added Ag atom in a-La<sub>2</sub>O<sub>3</sub>, Fermi level at mid-gap; HSE06 on r2SCAN geometries (remark: not checked against measurements; a learned potential made the glass); lowest-energy charge state: 1 e
SiC (space group No. 216), Ga on Si's site at the C core of the 90° Shockley partial, Burgers vector 1/6⟨112⟩, line along ⟨110⟩, glide plane (111), core structure: glide set, with the double-period reconstruction, one defect per 12.3 Å of line; HSE06 on r2SCAN geometries (remark: not checked against measurements); most stable charge state at the dislocation core with the Fermi level at mid-gap: -1 e; ground-state charge of the defect in bulk material away from the dislocation, E<sub>F</sub> at the middle of the band gap: -1 e; charge transition level ε(0/-1) at the dislocation core, relative to the bulk VBM: 0.70 eV; Fermi level above the bulk VBM at which the defect in the bulk changes between charge states 0 and -1: 0.25 eV
InP (space group No. 216), Ga on In's site at the In core of the 30° Shockley partial, Burgers vector 1/6⟨112⟩, line along ⟨110⟩, glide plane (111), core structure: glide set, with its core atoms paired along the line, one defect per 16.7 Å of line; HSE06 on r2SCAN geometries (remark: not checked against measurements); thermodynamically stable defect charge state at the core, E<sub>F</sub> at 65% of the band gap above the VBM: 0.00 e; equilibrium charge state q in the bulk for E<sub>F</sub> = E<sub>VBM</sub> + 65% of E<sub>g</sub>: 0.00 e
interstitial Ir atom in Si-rich hydrogenated amorphous silicon nitride (a-SiN:H) containing 13 at.% H, Fermi level at mid-gap; PBEsol on r2SCAN geometries (remark: not checked against measurements; the glass is a bond-switching model; no lower charge was tried); lowest-energy charge state: -1 e
added K atom in a-HfAl<sub>2</sub>O<sub>5</sub>, Fermi level at mid-gap; HSE06 on r2SCAN geometries (remark: not checked against measurements; a learned potential made the glass); lowest-energy charge state: 1 e
added Na atom in a-GeSe, Fermi level at mid-gap; HSE06 on r2SCAN geometries (remark: not checked against measurements; a learned potential made the glass); lowest-energy charge state: 1 e
amorphous SiO<sub>2</sub> with one OH group to six Si, containing one interstitial Rh atom, Fermi level at mid-gap; DD-PBE0 on r2SCAN geometries (remark: not checked against measurements; the glass is a bond-switching model); lowest-energy charge state: 1 e
an extra Rh atom in hydrogenated amorphous silicon, with 10% H, Fermi level at mid-gap; DFT (r2SCAN) (remark: not checked against measurements; a learned potential made the glass; no lower charge was tried); lowest-energy charge state: -1 e
added Ni atom in a-SnO<sub>2</sub>, Fermi level at mid-gap; HSE06 on r2SCAN geometries (remark: not checked against measurements; a learned potential made the glass); lowest-energy charge state: 3 e
added Ru atom in a-Ge<sub>2</sub>As<sub>3</sub>Se<sub>5</sub>, Fermi level at mid-gap; PBEsol on r2SCAN geometries (remark: not checked against measurements; a learned potential made the glass; the guest binds to a flaw of the glass in some cells); lowest-energy charge state: 0.00 e
extra Ir atom in amorphous sp²-bonded BN, Fermi level at mid-gap; PBEsol on r2SCAN geometries (remark: not checked against measurements; the glass is a bond-switching model; no lower charge was tried); lowest-energy charge state: -1 e
an extra Sn atom in amorphous Si2N2O, Fermi level at mid-gap; HSE06 on r2SCAN geometries (remark: not checked against measurements; a learned potential made the glass; no lower charge was tried; the guest binds to a flaw of the glass in some cells); lowest-energy charge state: 0.00 e
added Mo atom in a-Y<sub>2</sub>O<sub>3</sub>, Fermi level at mid-gap; r2SCAN+rVV10 on r2SCAN geometries (remark: not checked against measurements; a learned potential made the glass); lowest-energy charge state: 3 e
an extra Co atom in amorphous As2Se3, Fermi level at mid-gap; DD-PBE0 on r2SCAN geometries (remark: the same calculation in r2SCAN missed its lab check; a learned potential made the glass; the guest binds to a flaw of the glass in some cells); lowest-energy charge state: 0.00 e
Si (space group Fd-3m), interstitial Ca at the 30° Shockley partial, Burgers vector 1/6⟨112⟩, line along ⟨110⟩, glide plane (111), core structure: glide set, with its core atoms paired along the line, one defect per 15.4 Å of line; HSE06 on r2SCAN geometries (remark: not checked against measurements); most stable charge state at the dislocation core with the Fermi level at mid-gap: 2 e; ground-state charge of the defect in bulk material away from the dislocation, E<sub>F</sub> at the middle of the band gap: 2 e; Fermi level above the bulk VBM at which the defect in the bulk changes between charge states +2 and +1: 0.92 eV
C (space group Fd-3m), Co on C's site at the Lomer edge dislocation, Burgers vector 1/2⟨110⟩, line along ⟨110⟩, glide plane (001), core structure: 5/7 ring, one defect per 10.1 Å of line; HSE06 on r2SCAN geometries (remark: not checked against measurements; the crystal between the cell's cores is strongly sheared); most stable charge state at the dislocation core with the Fermi level at mid-gap: -1 e; ground-state charge of the defect in bulk material away from the dislocation, E<sub>F</sub> at the middle of the band gap: 0.00 e; charge transition level ε(+1/0) at the dislocation core, relative to the bulk VBM: 0.31 eV; charge transition level ε(0/-1) at the dislocation core, relative to the bulk VBM: 2.20 eV; charge transition level ε(-1/-2) at the dislocation core, relative to the bulk VBM: 4.16 eV; Fermi level above the bulk VBM at which the defect in the bulk changes between charge states +1 and 0: 1.86 eV